Q: What does r²SCAN give for Hf4InGeC2 (P-6m2)?
A: The nearest neighbours (Hf–C) is 2.26 Å, the nearest neighbours (Hf–Ge) is 2.86 Å and the nearest neighbours (Hf–In) is 3.13 Å.

Q: What does r²SCAN give for LaPdCuSi2 (I-4m2)?
A: The nearest neighbours (Si–Si) is 2.43 Å, the nearest neighbours (Cu–Si) is 2.46 Å, the nearest neighbours (Pd–Si) is 2.46 Å and the nearest neighbours (La–Si) is 3.23 Å.

Q: What does r²SCAN give for Zn2PbAs2 (P-3m1)?
A: The nearest neighbours (Zn–As) is 2.54 Å and the nearest neighbours (Pb–As) is 3.11 Å.

Q: What does r²SCAN give for CdRhF5 (C2/c)?
A: The nearest neighbours (Rh–F) is 1.96 Å and the nearest neighbours (Cd–F) is 2.15 Å.

Q: What does r²SCAN give for Pd4Au4Bi (I4/mmm)?
A: The nearest neighbours (Pd–Pd) is 2.85 Å, the nearest neighbours (Au–Au) is 2.86 Å and the nearest neighbours (Pd–Bi) is 2.90 Å.

Task: estimate the r²SCAN+rVV10 result for DyScSb (P4/nmm).
Answer: nearest neighbours (Sc–Sb) 3.05 Å, nearest neighbours (Sc–Sc) 3.05 Å and nearest neighbours (Dy–Sb) 3.12 Å

Task: estimate the r²SCAN result for ordered CaIrGe0.5Si0.5 (P4mm).
Answer: nearest neighbours (Ir–Si) 2.41 Å, nearest neighbours (Ir–Ge) 2.52 Å, nearest neighbours (Ca–Ge) 3.06 Å and nearest neighbours (Ca–Ir) 3.06 Å

Q: What does r²SCAN give for NiSbAs (P2/m)?
A: The nearest neighbours (Ni–As) is 2.45 Å and the nearest neighbours (Ni–Sb) is 2.46 Å.

Q: What does r²SCAN+U give for Ba2MnScO6 (Fm-3m)?
A: The nearest neighbours (Mn–O) is 1.92 Å, the nearest neighbours (Sc–O) is 2.11 Å and the nearest neighbours (Ba–O) is 2.85 Å.

Q: What does r²SCAN+rVV10 give for Y3PoI7 (P3m1)?
A: The nearest neighbours (Y–I) is 3.03 Å and the nearest neighbours (Y–Po) is 3.06 Å.

Q: What does r²SCAN give for CoRh3Pt (Cmcm)?
A: The nearest neighbours (Co–Rh) is 2.57 Å and the nearest neighbours (Rh–Pt) is 2.70 Å.

Q: What does r²SCAN give for Ca5Au3 (P6_3/mcm)?
A: The nearest neighbours (Ca–Au) is 3.03 Å.

Q: What does r²SCAN give for HfZrMnRh (F-43m)?
A: The nearest neighbours (Hf–Mn) is 2.78 Å, the nearest neighbours (Hf–Rh) is 2.78 Å and the nearest neighbours (Zr–Mn) is 2.78 Å.

Q: What does r²SCAN give for Y2Cu6Zn (P-3m1)?
A: The nearest neighbours (Cu–Cu) is 2.45 Å, the nearest neighbours (Cu–Zn) is 2.54 Å and the nearest neighbours (Y–Cu) is 2.90 Å.

Task: estimate the r²SCAN result for LaPd2Ge2 (P4/nmm).
Answer: nearest neighbours (Pd–Ge) 2.50 Å and nearest neighbours (La–Ge) 3.31 Å

Task: estimate the r²SCAN result for RhAuAl2 (P4/mmm).
Answer: nearest neighbours (Rh–Al) 2.59 Å and nearest neighbours (Au–Al) 2.76 Å